Computed values

Compound, System, Method, Remark, Binding energy (positive if bound) relative to 2 separate atoms of interstitial H 5.8 Å into the amorphous InGaZn4O7 (Fermi level at the CBM of amorphous InGaZn4O7) [eV]
O vacancy with 2 added H atoms near the amorphous HfO2/amorphous InGaZn4O7 interface, 0.6 Å into the a-InGaZn4O7 from interface 1, r²SCAN, one site in one model; a nearby site is lower; a lower state of another sort isn't counted; includes a wider rearrangement of the stack; a lower structure may be missing; not checked against measurements, 0.12